DFT results

With r²SCAN ΔSCF, we obtain for Ga-site Mg paired with O-site F in monoclinic gallium sesquioxide (charge 0, on the O site with 3 Ga at 1.84 to 1.94 Å and the Ga site with 6 O at 1.94 to 2.07 Å, atom: O with 2 Ga at 1.80 to 1.91 Å and 1 Mg at 2.00 Å, 2.0 Å from the defect) (remark: such values missed their lab check) an O 1s BE shift referenced to the same crystallographic site in the pristine host of -0.56 eV, an O 1s core-level shift with respect to the site-averaged pristine bulk value of -0.78 eV, an initial-state component of the oxygen 1s XPS chemical shift, referenced to the same crystallographic site in the defect-free host of -0.70 eV and a core-hole screening component of the oxygen 1s XPS chemical shift vs. the same crystallographic site in the defect-free crystal of 0.14 eV.
Calculations on a Ga atom (bonded to 4 O; 2.84 Å from the defect) at an O vacancy (charge +2; the missing O was bonded to 1 In and 2 Ga; nearest metals Ga at 2.1 Å, Ga at 2.4 Å, Ga at 2.8 Å, In at 3.2 Å and Ga at 3.4 Å) in amorphous oxide of In and Ga in the atomic ratio 1:2 with r2SCAN (remark: such values missed their lab check; a learned potential made the glass; includes a lasting rearrangement of the glass) yield a NQCC C_Q for Ga-71 of 14.3 MHz and a quadrupolar asymmetry parameter η_Q of 0.78.
With r²SCAN+rVV10, we obtain for the band of the N-H stretch of NH bonded to two Si (one mode per cell) at the reacting site after the step N-H* + Hf(OMe)4 → N-Hf(OMe)3* + MeOH on β-Si₃N₄(0001) covered with NH₂ (6.0 nm⁻²) and NH (6.0 nm⁻²) (1.5 nm² supercell) (remark: such values missed their lab check in r2SCAN+rVV10; the product may have lower forms) a harmonic vibrational frequency of 3510 cm-1, an anharmonicity-corrected wavenumber (Morse model) of 3351 cm-1 and a harmonic band position after H → D exchange of 2564 cm-1.
Calculations on an O vacancy near the interface of amorphous Al2O3 on ZnO(11-20) (2.3 Å into the amorphous Al2O3 from interface 2, at a site bonded to 3 Al) with HSE06 (remark: one site in one model; a nearby site is lower; a lower state of another sort isn't counted; not converged with the cell's size; a lower structure may be missing; this method missed its lab check) yield a spacing of the (q/q−1) and (q+1/q) charge transition levels, U_eff = ε(q/q−1) − ε(q+1/q), at q = +1 of 0.81 eV.
With RPBE ΔSCF on r²SCAN+rVV10 geometries, we obtain for a Pt atom (in C9H15Pt; bonded to 8 C) of the adsorbed product of the step Pt(MeCp)Me3 → C9H15Pt* + H* (Pt(MeCp)Me3 dissociates at a C-H bond of the ring's methyl) on pristine Pt(111) (adsorbed at an areal density of 0.94/nm²) (remark: not checked against measurements; the program warned about the relaxation's electronic state; the product may have lower forms; a charge-transfer final state, so the main line may lie higher; less sure for a transition metal in a compound) a core-level Pt 4f7/2 binding-energy shift (relative to Pt bonded to 8 C in gaseous Pt(MeCp)Me3, after adding the adsorbate-free surface's work function) of -0.35 eV.
With PBEsol on HSE06 geometries, we obtain for Hf-site Si paired with Hf-site Sc in ferroelectric orthorhombic hafnium(IV) oxide (charge 0, spin 1/2, about C1 symmetry, nucleus: Sc with 7 O at 2.03 to 2.57 Å, part of the defect, 2.57 Å from the atom with the most spin) (remark: not checked against measurements; a lower, rearranged state exists; the electron may be partly the host's own) a ⁴⁵Sc quadrupolar coupling constant C_Q of -31.5 MHz.
With harmonic transition-state theory on rev-vdW-DF2, we obtain for the reaction Al(dmap)(CH3)2* → Al(dmap)(CH3)* + CH3* on Al-terminated θ-CuAl2(001) precovered with 3.3 dmap per nm² (1.83 nm² cell, dmap: 1-dimethylamino-2-propoxide) (remark: this method missed its lab check on clean surfaces' barriers; the surface itself rearranges; the layer rearranges into a higher form than its reference, and a lower one may exist) a log10 k_fwd (s⁻¹) at 200 °C of -13.8, a log10 k_fwd (s⁻¹) at 300 °C of -9.6, a log10 k_fwd (s⁻¹) at 400 °C of -6.7, a lg(k_rev/s⁻¹) at 300 °C, site-normalised, unit coverages of 2.1 and a log10 of the reactive sticking probability at 300 °C, assuming no blocking by the layer of -22.5.
Calculations on interstitial C diffusion in orthorhombic titanium disilicide (TiSi₂) (Cmcm) (highest-energy transition state of (010) in-plane migration, C with 3 Si and 1 Ti neighbors) with r2SCAN yield a partial charge on carbon from Bader analysis of -2.47 e and a volume of the C atom's Bader basin of 13.2 Å³.
Calculations on a Zn atom (bonded to 5 O; 2.46 Å from the defect) at interstitial H (charge -1; as a hydroxyl; nearest metals Ga at 2.4 Å, Zn at 2.5 Å, Zn at 2.7 Å, Ga at 3.2 Å and Ga at 3.2 Å) in amorphous oxide of Ga and Zn in the atomic ratio 2:1 with r2SCAN (remark: such values missed their lab check; a learned potential made the glass; metals trap two of the electrons) yield a C_Q(⁶⁷Zn) of 15.3 MHz and a quadrupolar asymmetry parameter η_Q of 0.16.
Calculations on H adatom on Ir(211) precovered with 8.2 CH₃ per nm² (1.09 nm² surface supercell) with rev-vdW-DF2 yield a nearest-neighbour H_ads–Ir_surf distance of 1.76 Å.
Calculations on Ga-site Mg in cubic gallium monophosphide (in the q = -1 charge state) with r2SCAN (remark: such values missed their lab check, which had only other elements; one k-point can split like atoms by about 0.3 eV) yield a P 2p binding-energy shift from the defect-free crystal in the initial-state approximation (average of 4 atoms 2.5 Å from the defect center) of -0.93 eV and a Ga 2p binding-energy shift from the defect-free crystal in the initial-state approximation (average of 11 atoms 3.9 Å from the defect center) of -0.35 eV.
With r²SCAN+rVV10, we obtain for polar orthorhombic (Pca21) HfO2 with Y on 12.5% of the cation sites and compensating vacancies on 3.12% of the O sites ((001) film at 0% biaxial strain, one quasi-random Hf28Y4O62 cell, uniform polarization reversal with oxygen crossing the cation planes, through Pbcm) (remark: not checked against measurements) a polarization switching barrier of 183.1 meV per formula unit, an end-point energy difference of the switching path (final minus initial) at fixed dopant arrangement of 22.6 meV per formula unit and a c-axis spontaneous polarization, half the polarization change on switching of 70.0 μC/cm².
Calculations on an O atom (bonded to 4 In; 2.63 Å from the defect) at an O vacancy holding two H (charge 0; as two H on metals; the missing O was bonded to 3 In and 1 Zn; nearest metals Zn at 1.9 Å, In at 2.1 Å, In at 2.2 Å, In at 2.8 Å and In at 3.0 Å) in amorphous oxide of In and Zn in the atomic ratio 1:1 with LAK on r²SCAN geometries (remark: such values missed their lab check; a learned potential made the glass) yield a C_Q(¹⁷O) of 2.50 MHz.
Calculations on Mg-substituted BAs (F-43m, B-site dopant fraction 6.25%, dopant concentration 2.3×10²¹ cm⁻³) (neutral dopants in a periodic supercell, undoped r2SCAN lattice parameters, without SOC) with LAK on r²SCAN geometries (remark: not checked against measurements) yield a depth of E_F below the valence-band edge for rigid undoped-host bands with the same hole count of 0.590 eV and a Fermi-level density of states N(E_F) for the same number of holes in rigid host bands of 6.5e+21 per eV per cm³.
With harmonic transition-state theory on optB88-vdW//rev-vdW-DF2, we obtain for the reaction Ni(CH2CHCH2)(Cp)* → Ni(CH2CHCH2)* + (Cp)* on Al/Ni-terminated NiAl(110) precovered with 5.3 CH3 per nm² (0.94 nm² surface supercell) (remark: the same calculation in rev-vdW-DF2 missed its lab check on clean surfaces' barriers; the saddle has no imaginary mode on a rigid slab; a lower path may have been missed; DFT didn't follow the whole path; may be too fast, as any rise to the separated fragments isn't counted) a log10 k_fwd (s⁻¹) at 200 °C of 0.6, a log10 k_fwd (s⁻¹) at 300 °C of 2.7, a log10 k_fwd (s⁻¹) at 400 °C of 4.1 and a log10 of the reactive sticking probability at 300 °C, assuming no blocking by the layer of -7.2.
With PBEsol on HSE06 geometries, we obtain for Mg on Al's site in theta-Al2O3 (C2/m) (charge 0, spin 1/2, on the Al site with 6 O at a mean 1.93 Å, about C1 symmetry, nucleus: Mg with 6 O at 1.96 to 2.12 Å, part of the defect, 2.12 Å from the atom with the most spin) (remark: HSE06, which gave the structure, may spread the hole too far) a ²⁵Mg quadrupolar coupling constant C_Q of 5.46 MHz and a Voronoi spin population of the atom of -0.003 electrons.
Calculations on the gas-phase reaction TaH₃Cl₂ + H₂ → TaH₄Cl + HCl with ωB97X-D3(BJ) yield a newly formed Ta–H bond distance in product 1 of 1.76 Å, a Mayer bond order of the new Ta-H bond in the first product of 0.97, a Hirshfeld stockholder charge on the first product's tantalum atom of 0.59 e, a r(H–Cl) for the bond formed in the second product of 1.28 Å and a BO_Mayer(H–Cl) of the new bond in product 2 of 0.99.
With PBEsol, we obtain for a cluster of 4 indium atoms on a (0001)-oriented 4H-SiC substrate passivated with one H per uppermost Si atom (no reaction with the surface) (remark: the same calculation in r2SCAN+rVV10 missed its lab check; a larger cell may hold a lower, longer shape) a heaped or upright minus flat-lying energy difference of 0.41 eV.
Calculations on the reaction Al(EtCp)Cl* → AlCl* + (EtCp)* on Al-terminated Ni2Al3(10-11) with optB88-vdW//rev-vdW-DF2 (remark: the same calculation in rev-vdW-DF2 missed its lab check; DFT didn't follow the whole path) yield a forward barrier E_a,fwd, referenced to the adsorbed reactant of 0.63 eV.
Calculations on O-site C in orthorhombic strontium bismuth tantalum oxide (Cmc2₁) (site 8b, first coordination shell 1 × Ta, average site–Ta distance 1.89 Å) with r²SCAN with HSE06 band edges (remark: an unsure finite-size correction; the host's gap is unsure) yield an ε(6+/2-) − E_v of 3.00 eV and an E_c − ε(6+/2-) of 0.76 eV.
With PBEsol on r²SCAN geometries, we obtain for Sn migration by the interstitial mechanism in TaN (P-6m2) (remark: not checked against measurements; a lower path may be missing) a migration barrier within the (001) plane of 4.22 eV, an upper bound on the barrier to 3D long-range migration, E_m of 4.83 eV, a dissolution energy of Sn at the rate-limiting saddle point (reference: bulk tin) of 18.93 eV and an activation energy for migration as a true interstitial, with no stop on a host atom's site of 2.62 eV.
Calculations on an O atom (bonded to 2 In and 2 Ga; to 1 In and 2 Ga without the defect; 2.98 Å from the defect) at an O vacancy holding one H (charge +1; as H on metal; the missing O was bonded to 1 In and 2 Zn; nearest metals Zn at 1.9 Å, Zn at 1.9 Å, In at 2.8 Å, Ga at 3.2 Å and Ga at 3.4 Å) in a-In–Ga–Zn–O with cation ratio In:Ga:Zn = 1:1:2 with r2SCAN (remark: not checked against measurements; a learned potential made the glass; without the cell's charged background, about 0.2 eV higher per unit of positive charge; with the core hole its sign may differ) yield an initial-state O 1s core-level binding energy shift relative to the O average in the defect-free film of 0.64 eV and a change in the atom's initial-state O 1s binding energy on introducing the defect of 0.19 eV.
With optB86b-vdW on r²SCAN geometries, we obtain for Sc-site Co in cubic ScAl intermetallic (Pm-3m) a Co magnetic moment of 0 μ_B.
Calculations on the gas-phase ligand exchange PtH2(MeCp)(CH3) + BH3 → PtH3(MeCp) + BH2CH3 with ωB97M-V//ωB97X-D3(BJ) (remark: not checked against measurements) yield a heat of reaction ΔH at 298 K of -81.3 kJ mol⁻¹, a reaction free energy ΔG at 100 °C and 1 bar of -91.2 kJ mol⁻¹, a reaction free energy ΔG at 200 °C and 1 bar of -94.1 kJ mol⁻¹, a reaction free energy ΔG at 300 °C and 1 bar of -97.1 kJ mol⁻¹ and a reaction free energy ΔG at 400 °C and 1 bar of -100.2 kJ mol⁻¹.